crystal & space group & system & method & remark & result \\
\hline
clean GaN(101̄0) & - & band of the symmetric Si-C stretch of CH3 bonded to Si (one mode per cell) at the reacting site after the step SiMe3(NMe2) → SiMe3* + NMe2*, 1.0 nm² surface cell & PBEsol & not checked against measurements; the product may have lower forms; rough, from few k-points & total in-plane IR intensity per cell (both components added) 93 km/mol \\
polar orthorhombic (Pca21) Hf₀.₅Zr₀.₅O₂ with La on 3.12% of the cation sites and P on 3.12% of the cation sites & - & fully relaxed Hf₁₅Zr₁₅LaPO₆₄ supercell, one special quasi-random structure & LDA & not checked against measurements & a-axis lattice parameter 5.215 angstrom; b 5.009 angstrom; c 5.051 angstrom \\
the gas-phase dissociation WCp(CO) → WCp + CO & - & - & CCSD(T)//ωB97X-D3(BJ) & not checked against measurements; a ground state's spin is unsure; a structure keeps a stray imaginary mode & bond dissociation energy (BDE) at 0 K 2.19 eV \\
amorphous Ga-Zn oxide (Ga:Zn = 5:1) & - & O atom (bonded to 4 Ga; to 3 Ga without the defect; 2.56 Å from the defect) at interstitial H (charge -1; as H on metal; nearest metals Zn at 1.7 Å, Ga at 1.7 Å, Zn at 2.8 Å, Ga at 3.1 Å and Ga at 3.1 Å) & r2SCAN & such values missed their lab check; a learned potential made the glass; usually not the lowest form at this charge; the sign means little, as η is near 1 & electric quadrupole coupling constant C_Q of the O-17 nucleus -1.68 MHz; quadrupolar asymmetry parameter ηQ 0.92 \\
adsorbate-free Cu(111) & - & surface Cu atom (bonded to 9 Cu, and to Al of the adsorbate; 0.1 Å above the adsorbate-free surface's top heavy atom) beside the adsorbed product of the step AlMe2(OiPr) → AlMe(OiPr)* + Me*, 1.14 nm⁻² coverage & r2SCAN on r2SCAN+rVV10 geometries & the product may have lower forms & Cu Bader charge (ground state) -0.04 e; Q_Bader of Cu (final state, incl. core-hole charge) 0.45 e \\
baddeleyite (zirconium oxide) & - & interstitial N, net magnetization 0 μB (q = +5), 1 μB (q = +4), metastable geometry for q = +5 & DD-r2SCAN & a lower electronic state was found; one charge is never the lowest (negative U); an unsure charge correction; such values missed their lab check & relaxation energy in charge state +5, from the equilibrium geometry of charge state +4 1.66 eV; Huang–Rhys factor S for relaxation in charge state +5 from the geometry of charge state +4 31; 1D effective phonon energy ħΩ, charge +5, +5/+4 CCD 49 meV; relaxation energy in charge state +4, from the equilibrium geometry of charge state +5 1.61 eV; Huang–Rhys factor S for relaxation in charge state +4 from the geometry of charge state +5 30; 1D effective phonon energy ħΩ, charge +4, +5/+4 CCD 50 meV \\
amorphous Si₂N₂O with 1.7 × 10¹⁴ NH₂/cm², 3.4 × 10¹⁴ OH/cm² and 3.4 × 10¹⁴ NH/cm² & - & etch step (*N)(*O)2SiF + HF(g) + HF(g) → (*N)(*O)SiF2 + *OH + HF(g) (HF breaking the Si-O back bond, with a second HF as the proton's relay), Si bound before reaction to one F (1.59 Å), two O (1.62 and 1.62 Å) and one N (1.70 Å), of which the 1.62 Å bond breaks, 1.18 nm² in-plane cell & r2SCAN+rVV10 & not checked against measurements; one patch of a glass that a learned potential made; one site of one small amorphous model; the surface is metastable, as it has a lower form & co-adsorption energy of the two reactant molecules (negative if bound) -1.54 eV \\
amorphous mixed oxide of indium, gallium and zinc in the atomic proportions 3:2:1 & - & O atom (of those within 4 Å) whose 1s level changes most at an O vacancy holding one H (charge +1) & HSE06 on r2SCAN geometries & such values missed their lab check; a learned potential made the glass; some sites include a lasting rearrangement of the glass & mean magnitude of the ¹⁷O quadrupolar coupling constant C_Q over 25 sites 3.63 MHz; smallest absolute ¹⁷O NQCC (C_Q) of 25 oxygen sites 1.00 MHz; largest absolute ¹⁷O quadrupole coupling constant C_Q among 25 sites 6.04 MHz; ¹⁷O C_Q magnitude std. dev. (1σ, 25 sites) 1.46 MHz; ¹⁷O NQCC magnitude abs(C_Q), averaged over the 3 sites where it is bonded to 3 Ga 5.36 MHz; mean magnitude of the ¹⁷O quadrupolar coupling constant C_Q over the 4 sites coordinated by 2 In and 2 Ga 3.00 MHz \\
gaseous AlHF & - & name: fluorohydridoaluminium & binary-encounter-Bethe (BEB) theory on G0W0 levels//ωB97X-D3(BJ) & not checked against measurements & Maxwell-averaged electron ionisation rate coefficient ⟨σv⟩ at Te = 2 eV 2.2e-16 m³/s; Maxwell-averaged electron ionisation rate coefficient ⟨σv⟩ at Te = 3 eV 1.4e-15 m³/s; Maxwell-averaged electron ionisation rate coefficient ⟨σv⟩ at Te = 5 eV 7.8e-15 m³/s; Maxwell-averaged electron ionisation rate coefficient ⟨σv⟩ at Te = 10 eV 3.6e-14 m³/s \\
β-gallia & - & complex formed by Cl at the O position and Mg at the Ga position, charge +1, spin 1/2, on the O site with 3 Ga at a mean 1.91 Å and the Ga site with 6 O at a mean 2.00 Å, about C1 symmetry, nucleus: Cl with 2 Ga at 2.24 to 2.40 Å and 1 Mg at 2.40 Å, part of the defect, 3.14 Å from the atom with the most spin & HSE06 & the isotropic part lacks core polarization; in a test radical the isotropic part was over 25% off the all-electron value & ³⁵Cl principal hyperfine coupling constant of smallest magnitude -0.61 MHz; intermediate-magnitude principal value of the ³⁵Cl hyperfine tensor -1.11 MHz; ³⁵Cl HFC tensor principal component (largest in magnitude) -1.15 MHz \\
surface reaction MoF₅* → MoF₄* + F* on silicon-terminated Mo₃Si(110) precovered with 5.9 CH₃/nm² & - & supercell area of 1.35 nm² & harmonic transition-state theory on r2SCAN+rVV10//rev-vdW-DF2 & the same calculation in rev-vdW-DF2 missed its lab check on clean surfaces' barriers; the layer rearranges into a higher form than its reference, and a lower one may exist; the surface itself rearranges; may be too fast, as any rise to the separated fragments isn't counted; further bonds break past the saddle & log₁₀ of the forward rate constant kf (s⁻¹) at 200 °C 7.3; log₁₀ of the forward rate constant kf (s⁻¹) at 300 °C 8.3; log₁₀ of the forward rate constant kf (s⁻¹) at 400 °C 9.0 \\
wolfram (W) & Im3̄m & ordered alloy with Ni substituting for 1 of 16 W atoms, uncharged W₁₅Ni ordered cell, symmetry Pm-3m, pulled along [100] under uniaxial stress & r2SCAN & - & interatomic distance for the most elongated W–W neighbor pair under 12.5% tensile strain 3.564 angstrom; interatomic distance for the most elongated W–W neighbor pair under 13.5% tensile strain 3.584 angstrom; interatomic distance for the most elongated W–W neighbor pair under 15% tensile strain 3.613 angstrom; interatomic distance for the most elongated W–W neighbor pair under 17.5% tensile strain 3.655 angstrom \\
dissociation of SiHCl₃* into SiCl₃* and H* on the Si-terminated NbSi₂(101̄2) surface precovered with 13.7 Si atoms/nm² & - & supercell area of 1.53 nm² & optB88-vdW//rev-vdW-DF2 & the same calculation in rev-vdW-DF2 missed its lab check on clean surfaces' barriers; the layer has a lower arrangement that the search missed; the surface itself rearranges; the clean surface's value is doubtful & coverage-induced shift of the transition-state energy from its clean-surface value, both relative to the gas phase 0.35 eV \\
β-phase Si₃N₄ (0001) surface functionalized with NH₂ at 6.0 groups/nm² and NH at 6.0 groups/nm² & - & etch step (*N)2(*NH)SiCl + HF(g) + H2O(g) → (*N)2SiClF···*NH2 + H2O(g) (HF adding across the Si-N back bond (to *NH), with H2O as the proton's relay), cell area 1.50 nm² & r2SCAN+rVV10 & - & slab HOMO energy vs. vacuum before the reaction step -4.51 eV; energy of the lowest unoccupied state of the initial slab, referenced to vacuum -0.60 eV \\
bilayer of GaSe-type In2SeTe (Se-In-In-Te from the bottom) midway between AbbA BccB and AbbA CaaC stacking & - & stacking listed bottom to top, anions in uppercase & LDA & not checked against measurements & E − E(AbbA BccB) 28.09 meV per unit cell; interlayer separation measured between the facing planes of atoms 3.133 angstrom; electrostatic potential difference (vacuum above minus vacuum below) 464.6 mV \\
amorphous ternary oxide containing indium and zinc in a mole ratio of 5 to 1 & - & O atom (of a hydroxyl; neighbours Zn at 2.17 Å (which has 4 O), In at 2.20 Å (5 O), In at 2.34 Å (3 O); H at 1.009 Å; 1.01 Å from the defect) at interstitial H (charge -1; as a hydroxyl; nearest metals Zn at 2.2 Å, In at 2.4 Å, In at 2.5 Å, In at 2.7 Å and In at 3.1 Å) & r2SCAN ΔSCF & a learned potential made the glass; the structure isn't a minimum in HSE06; it may ionize in a larger cell; metals trap two of the electrons, and in HSE06 such forms are almost never as stable as charge +1; includes a lasting rearrangement of the glass; without the cell's charged background, about 0.2 eV higher per unit of positive charge & O 1s core-level binding energy shift relative to the O average in the defect-free film 1.23 eV \\